r²SCAN+rVV10//rev-vdW-DF2 gives *CCHCCHCH(C)O → *CCHCCCH(C)O + *H over Ru(10-15) (remark: the same calculation in rev-vdW-DF2 missed its lab check) an activation barrier from the adsorbed reactant of 0.88 eV.
optB88-vdW//rev-vdW-DF2 gives *CHCHCHCHCHO → *CHCHCHCHCO + *H over Rh(111) (remark: the same calculation in rev-vdW-DF2 missed its lab check) an activation barrier from the adsorbed reactant of 0.44 eV.
optB88-vdW//rev-vdW-DF2 predicts that Si(CH3)2* → SiCH3* + CH3* on Mo(110) (remark: the same calculation in rev-vdW-DF2 missed its lab check) has an activation barrier from the adsorbed reactant of 0.25 eV.
r²SCAN+rVV10//rev-vdW-DF2 predicts that BH2N(C(CH3)(NCH3))(CH3)* → Me-amd* + BH2* on the Ir(111) surface (Me-amd: N,N'-dimethylacetamidinate) (remark: the same calculation in rev-vdW-DF2 missed its lab check; a bond is so stretched that an adsorbate may be little more than its pieces; only an estimate, as no saddle converged; further bonds break past the saddle) has an activation barrier from the adsorbed reactant of 0.77 eV.
RPBE//rev-vdW-DF2 gives the reaction tmm* → CH2C(CH)CH2* + H* on Al-terminated θ-CuAl2(001) (tmm: trimethylenemethane) (remark: the surface itself rearranges) an activation barrier from the adsorbed reactant of 1.95 eV.